Calculated properties

We ran r2SCAN+rVV10 on monoclinic Ba2CaSe4Y (P2/m, No. 10) and found that its Ba 5d projected DOS at the Fermi level (states/eV per Ba atom) is 0.46, its Ca 3d projected DOS at the Fermi level (states/eV per Ca atom) is 0.16, its Y 4d projected DOS at the Fermi level (states/eV per Y atom) is 0.65 and its Se 4p projected DOS at the Fermi level (states/eV per Se atom) is 0.033.